DFT results

Compound & Space group & Method & Calculated bandgap [eV] \\
\hline
orthorhombic LiBS$_3$ & Pnma, no. 62 & r²SCAN+rVV10 & 1.46 \\